{"compound": "e + FSO3H → F + SO2(OH)+ + 2e (dissociative ionization, gas phase)", "system": "parent molecule: fluorosulfonic acid", "method": "PBE0-D3(BJ)//ωB97X-D3(BJ)", "remark": "not checked against measurements", "thermodynamic energy threshold E_thr at 0 K [eV]": 14.05}
{"compound": "Si atom adsorbed on the Si-terminated C40-VSi2(10-12) surface", "system": "unreconstructed surface, lowest-energy termination", "method": "RPBE", "remark": "not checked against measurements; uses lower magnetic states in which it wasn't relaxed; this ideal face wouldn't be stable in equilibrium", "effective formation energy for the stoichiometric composition of the bulk at 300 °C, relative to that bulk [eV]": 0.04}
{"compound": "the reaction NH2NH* → NH2N* + H* on Ni(111)", "method": "RPBE//rev-vdW-DF2", "remark": "not checked against measurements", "energy change of the surface reaction, each species adsorbed on its own [eV]": -0.20}
{"compound": "TiN(100) (clean surface)", "system": "reaction [CH3O]* + RuCp2 → C5H5* + [CH3O]Ru(C5H5)* (RuCp2 = bis(cyclopentadienyl)ruthenium) at a full inhibitor layer of trimethoxy(propyl)silane (bound by Si(nPr)(OMe)3 → SiC5H13O2* + CH3O*; 1.7 per nm²), less one molecule per cell,, at a gas pressure of 10 Pa, in a 1.78 nm² simulation cell", "method": "transition-state theory on optB88-vdW//r²SCAN+rVV10", "remark": "not checked against measurements; from a constrained structure, not a true saddle; the constraint may raise the top; with estimated vibrations", "log10[k(250 °C)/s⁻¹] for the adsorbed precursor state reacting": -21.6}